Computed values

* MgSnGe₂O₆ [R3], 2D slab, 3 ML: PBEsol calculated band gap 2.9 eV
* LuH₂Br [R3̄m], 2D slab, 2 ML: rev-vdW-DF2 valence band maximum below the vacuum level 4.8 eV
* Au₂Ag₂Sn [C2/c]: v2-sregTM density of states within about 0.4 eV of the Fermi energy 0.272 states/eV per atom
* Ca₃SO₅ [Imm2]: PBEsol arithmetic mean of the Voigt and Reuss shear moduli 34.90 GPa, Hill-averaged Young's modulus 90.82 GPa, ω_max(Γ) of the simulation cell 892.0 cm-1, Poisson's ratio (Hill) 0.301, polycrystalline longitudinal sound velocity 6.342 km s⁻¹, vt (polycrystal) 3.382 km s⁻¹
* MgCdZn₂S₄ [Cm]: PBEsol V/N 21 Å³ per atom
* Ga₂SiTe [I4̄2d]: HSE06 V/N 26 Å³ per atom
* YSc2Al3N6 [P2/m]: PBEsol (remark: doubtful: the cell and its end members may not have kept one structure) mixing energy relative to YSc₅N₆ and YAl₅N₆ in the P2/m structure 156.0 meV atom⁻¹
* Sr₃Pt [P312], Ag substituting for Pt, substituted fraction x = 1/6: r²SCAN cell parameter a 7.487 Å, c-axis length 7.139 Å, mean dopant–neighbour distance over the 6 closest atoms 3.166 Å, volume change per atom 1.930 %
* SrLaCoH₆ [F4̄3m]: PBEsol+DMFT largest lasting magnetic moment of any d shell in the paramagnetic regime 0.562 μ_B, largest unscreened (instantaneous) d-shell local moment 1.364 μ_B, quasiparticle mass renormalization 1.725
* CaOF [C2/m], Cl substituting for O, substituted fraction x = 1/8: MACE-MPA-0 (machine-learned potential) energy of substitution 1.7 eV
* ZrCrGe [P6̄2m], (101̄0) slab, 5.8 Å thick layer: PBEsol surface formation energy 2.5 J/m²
* NaMgIrH6 [F-43m], Sn substituting for Ir, 1 in 4: LDA (remark: doubtful: it includes the strain energy of another functional's geometry) energy of substitution 6.5 eV
* InGaS₂Se [Cmc2₁]: LDA direction-averaged hole mass mh (harmonic mean) 0.867 mₑ
* Y₈P₃Se₄S [R3̄m], neutral native P interstitial, 32-atom cell, μi = μi(pure element): PET-OMat-S (machine-learned potential) defect formation energy 2.3 eV
* CsVI₃ [P6₃/mmc], (101̄0) slab, 20.7 Å thick layer: PBEsol+U (remark: not the ground state) net magnetic moment μ 0.6 μB/atom
* Pt₃NiCuAl₇ [Amm2], neutral Al vacancy defect (site 2 of 5), cell size N_atoms = 24: MS-PBEl density of states within about 0.4 eV of the Fermi energy 0.430 states/eV per atom
* La₂AgSn₂, thin film exposing the (100) face, thickness: approx. 8 Å, indexing: ordered cell: r²SCAN work function φ 2.9 eV
* SrI₂ [R3̄m], 2D slab, 3 ML: LDA cleavage energy Ecl 0.1 J/m²
* Ag2CdSnS3Se [Cm]: PBEsol arithmetic mean of the Voigt and Reuss shear moduli 15.02 GPa, Hill-averaged Young's modulus 41.54 GPa, Poisson's ratio (Hill) 0.383
* Ag₂CuSn [Pmmn]: PBEsol V/N 17 Å³ per atom
* ZrB₁₂ [Fm3̄m], (001) slab, 7.4 Å thick layer: sX-LDA work function φ 5.6 eV
* tetragonal SrHfO₃ [I4/mcm], H substituting for O (6-fold site), substituted fraction x = 1/18: r²SCAN (remark: doubtful: the moment doesn't fit the electron count, so bands are partly filled on this k-mesh) total magnetization of the cell 0.776 μ_B, largest single-site spin moment (m_max) 0.062 μ_B
* LaAu₂AgAl₂ [P3̄m1], (112̄0) slab, 11.0 Å thick layer: LDA work function φ 4.2 eV
* HfTiNbN3 [P3m1], (11-20) surface, 6.2 Å film: r²SCAN density of states within about 0.2 eV of the Fermi energy 0.453 states/eV per atom
* Sn₃GeS₃Se₅ [P3m1], neutral Sn-on-S antisite (site 1 of 3), 48-atom cell, μi = μi(pure element): PET-OMat-S (machine-learned potential) (remark: doubtful: it includes the strain energy of another functional's geometry) defect formation energy -0.4 eV
* YCo₄Sn₂Ge₄ [I4̄2m], (100) slab, 9.8 Å thick layer: PBEsol density of states within about 0.2 eV of the Fermi energy 0.666 states/eV per atom
* InVSe₂ [P6̄m2], (112̄0) slab, 9.8 Å thick layer: r²SCAN density of states within about 0.2 eV of the Fermi energy 0.436 states/eV per atom
* Y₃MnAl₃Ge₂ [P6̄2m], (101̄0) slab, 6.0 Å thick layer: HSE06 (remark: not the ground state; doubtful: it includes the strain energy of another functional's geometry) surface formation energy 1.3 J/m²
* Ba7Ca [Fm-3m]: PBEsol density of states within about 0.4 eV of the Fermi energy 1.667 states/eV per atom
* BaGe₃Te₂Se₂ [Pm]: PBEsol D_calc 5.775 g/cm³, average nearest-neighbor distance ⟨dNN⟩ 2.693 Å, avg. NN distance (Se) 2.509 Å, avg. NN distance (Te) 2.823 Å
* Cs₂MnBr₆, thin film exposing the (111) face, around 12 Å in thickness, indices relative to the ordered structure's axes, outermost Cs exchanged for Tl: LDA+U largest single-site spin moment (m_max) 3.462 μ_B
* Mg₂Ru₂P [P4/mbm]: PET-OMAD-S (machine-learned potential) arithmetic mean of the Voigt and Reuss shear moduli 59.94 GPa, Hill-averaged Young's modulus 156.3 GPa, c11 276.0 GPa, c12 165.6 GPa, c13 53.07 GPa, c33 178.1 GPa